DFT results

ordered Ba₀.₈Sr₀.₂S in Immm (at 300 K) was studied in r²SCAN+rVV10, where its lattice thermal conductivity (a) equals 5.5 W/(m K), its lattice thermal conductivity (b) equals 5.1 W/(m K) and its lattice thermal conductivity (c) equals 4.3 W/(m K).
MnRuSe2 in P-4m2 (at 600 K) was studied in r²SCAN+rVV10 (remark: metallic, and in good metals electrons carry most of the heat; the lattice part leaves out scattering by electrons, so may be too high), where its lattice thermal conductivity (a) equals 6.0 W/(m K), its lattice thermal conductivity (b) equals 6.0 W/(m K) and its lattice thermal conductivity (c) equals 1.0 W/(m K).
PbSb₂Te₄ in R3̄m (at 300 K) was studied in r²SCAN+rVV10, where its lattice thermal conductivity (a) equals 1.3 W/(m K), its lattice thermal conductivity (b) equals 1.3 W/(m K) and its lattice thermal conductivity (c) equals 0.56 W/(m K).
Within DFT-r2SCAN, Al₃O₃N in Pnma (at 600 K) is found to have a lattice thermal conductivity (a) of 18 W/(m K), a lattice thermal conductivity (b) of 17 W/(m K) and a lattice thermal conductivity (c) of 17 W/(m K).
Mg₃CaSi₄O₁₂ in C2 (at 600 K) was studied in DFT-r2SCAN, where its lattice thermal conductivity (a) equals 2.8 W/(m K), its lattice thermal conductivity (b) equals 2.4 W/(m K) and its lattice thermal conductivity (c) equals 4.9 W/(m K).
Within r²SCAN+rVV10, α-mercurous molybdate in C2/c (at 300 K) is found to have a lattice thermal conductivity (a) of 2.3 W/(m K), a lattice thermal conductivity (b) of 1.0 W/(m K) and a lattice thermal conductivity (c) of 2.5 W/(m K).
Within DFT-r2SCAN, Al₁₁InO₁₇ in P6₃/mmc (at 300 K) is found to have a lattice thermal conductivity of 6.6 W/(m K), an isotopically pure lattice thermal conductivity of 6.8 W/(m K), a lattice thermal conductivity in 100 nm grains of 5.5 W/(m K), a lattice thermal diffusivity of 2.6 mm²/s, an isochoric heat capacity of 2.53 MJ/(m³ K) and a heat capacity weighted anharmonic linewidth percent of frequency of 1.4.
Within DFT-r2SCAN, Mo₅Ge₃ in I4/mcm (at 600 K) (remark: metallic, and in good metals electrons carry most of the heat; the lattice part leaves out scattering by electrons, so may be too high) is found to have a lattice thermal conductivity (a) of 3.8 W/(m K), a lattice thermal conductivity (b) of 3.8 W/(m K) and a lattice thermal conductivity (c) of 5.0 W/(m K).
ordered ZnSn₀.₅Si₀.₅N₂ in I4̄ (at 300 K) was studied in DFT-r2SCAN, where its lattice thermal conductivity (a) equals 41 W/(m K), its lattice thermal conductivity (b) equals 41 W/(m K) and its lattice thermal conductivity (c) equals 42 W/(m K).
Within r²SCAN+U, Sn₂Cr₇Ga₂Zn₂Ba₂O₂₂ in P3̄m1 (at 300 K) (remark: metallic, and in good metals electrons carry most of the heat; the lattice part leaves out scattering by electrons, so may be too high) is found to have a lattice thermal conductivity of 5.8 W/(m K), an isotopically pure lattice thermal conductivity of 6.0 W/(m K), a lattice thermal conductivity in 100 nm grains of 3.9 W/(m K), a lattice thermal diffusivity of 2.2 mm²/s, an isochoric heat capacity of 2.69 MJ/(m³ K) and a heat capacity weighted anharmonic linewidth percent of frequency of 1.1.
Within r²SCAN+U, SrFe₂P₄O₁₄ in P1̄ (at 600 K) is found to have a lattice thermal conductivity of 1.6 W/(m K), an isotopically pure lattice thermal conductivity of 1.6 W/(m K), a lattice thermal conductivity in 100 nm grains of 1.5 W/(m K), a lattice thermal diffusivity of 0.56 mm²/s, an isochoric heat capacity of 2.90 MJ/(m³ K) and a heat capacity weighted anharmonic linewidth percent of frequency of 4.9.
LaNiO2(O2) in P-1 (at 300 K) was studied in r²SCAN+U, where its lattice thermal conductivity (a) equals 7.5 W/(m K), its lattice thermal conductivity (b) equals 7.0 W/(m K) and its lattice thermal conductivity (c) equals 5.5 W/(m K).
Within DFT-r2SCAN, spinel cadmium chromium selenide in Fd3̄m (at 300 K) is found to have a lattice thermal conductivity of 8.3 W/(m K), an isotopically pure lattice thermal conductivity of 8.5 W/(m K), a lattice thermal conductivity in 100 nm grains of 3.8 W/(m K), a lattice thermal diffusivity of 4.8 mm²/s, an isochoric heat capacity of 1.72 MJ/(m³ K) and a heat capacity weighted anharmonic linewidth percent of frequency of 0.80. Experimentally, it has a thermal conductivity of 3 W/(m K) (spinel, polycrystal, 298 K, hot-pressed, >90% dense, comparison method).
Li2MnSiO4 in Pmn21 (at 600 K) was studied in r²SCAN+U, where its lattice thermal conductivity (a) equals 6.1 W/(m K), its lattice thermal conductivity (b) equals 3.2 W/(m K) and its lattice thermal conductivity (c) equals 4.7 W/(m K).
Within DFT-r2SCAN, Al(IO3)3 in P63 (at 300 K) is found to have a lattice thermal conductivity (a) of 2.2 W/(m K), a lattice thermal conductivity (b) of 2.2 W/(m K) and a lattice thermal conductivity (c) of 2.2 W/(m K).
ordered In₀.₂₅Al₀.₇₅P in P4̄3m (at 600 K) was studied in DFT-r2SCAN, where its lattice thermal conductivity equals 15 W/(m K), its isotopically pure lattice thermal conductivity equals 15 W/(m K), its lattice thermal conductivity in 100 nm grains equals 8.3 W/(m K), its lattice thermal diffusivity equals 8.5 mm²/s, its isochoric heat capacity equals 1.82 MJ/(m³ K) and its heat capacity weighted anharmonic linewidth percent of frequency equals 0.96.
Sr2P2Se6 in P21/c (at 600 K) was studied in r²SCAN+rVV10, where its lattice thermal conductivity equals 0.74 W/(m K), its isotopically pure lattice thermal conductivity equals 0.74 W/(m K), its lattice thermal conductivity in 100 nm grains equals 0.63 W/(m K), its lattice thermal diffusivity equals 0.48 mm²/s, its isochoric heat capacity equals 1.52 MJ/(m³ K) and its heat capacity weighted anharmonic linewidth percent of frequency equals 4.1.
SrLi₄N₂ in I4₁/amd (at 600 K) was studied in DFT-r2SCAN, where its lattice thermal conductivity (a) equals 5.2 W/(m K), its lattice thermal conductivity (b) equals 5.2 W/(m K) and its lattice thermal conductivity (c) equals 1.8 W/(m K).
Within DFT-r2SCAN, Cu₃YS₃ in P3̄1m (at 300 K) is found to have a lattice thermal conductivity of 1.4 W/(m K), an isotopically pure lattice thermal conductivity of 1.4 W/(m K), a lattice thermal conductivity in 100 nm grains of 1.1 W/(m K), a lattice thermal diffusivity of 0.64 mm²/s, an isochoric heat capacity of 2.21 MJ/(m³ K) and a heat capacity weighted anharmonic linewidth percent of frequency of 5.1.
AuSbSe in Cm (at 300 K) was studied in r²SCAN+rVV10 (remark: metallic, and in good metals electrons carry most of the heat; the lattice part leaves out scattering by electrons, so may be too high), where its lattice thermal conductivity (a) equals 1.9 W/(m K), its lattice thermal conductivity (b) equals 8.6 W/(m K) and its lattice thermal conductivity (c) equals 4.0 W/(m K).
tetragonal lanthanum oxychloride (at 300 K) was studied in DFT-r2SCAN, where its lattice thermal conductivity equals 5.3 W/(m K), its isotopically pure lattice thermal conductivity equals 5.4 W/(m K), its lattice thermal conductivity in 100 nm grains equals 4.1 W/(m K), its lattice thermal diffusivity equals 2.8 mm²/s, its isochoric heat capacity equals 1.88 MJ/(m³ K) and its heat capacity weighted anharmonic linewidth percent of frequency equals 1.9.
Zr₄MgO₉ in C2/m (at 600 K) was studied in DFT-r2SCAN, where its lattice thermal conductivity equals 3.6 W/(m K), its isotopically pure lattice thermal conductivity equals 3.6 W/(m K), its lattice thermal conductivity in 100 nm grains equals 3.2 W/(m K), its lattice thermal diffusivity equals 1.1 mm²/s, its isochoric heat capacity equals 3.24 MJ/(m³ K) and its heat capacity weighted anharmonic linewidth percent of frequency equals 5.7.
Within DFT-r2SCAN, InMg₂AgS₄ in Cm (at 300 K) is found to have a lattice thermal conductivity (a) of 1.4 W/(m K), a lattice thermal conductivity (b) of 2.7 W/(m K) and a lattice thermal conductivity (c) of 1.8 W/(m K).
Within DFT-r2SCAN, ScO2 in C2/m (at 300 K) is found to have a lattice thermal conductivity of 24 W/(m K), an isotopically pure lattice thermal conductivity of 24 W/(m K), a lattice thermal conductivity in 100 nm grains of 17 W/(m K), a lattice thermal diffusivity of 8.4 mm²/s, an isochoric heat capacity of 2.89 MJ/(m³ K) and a heat capacity weighted anharmonic linewidth percent of frequency of 0.84.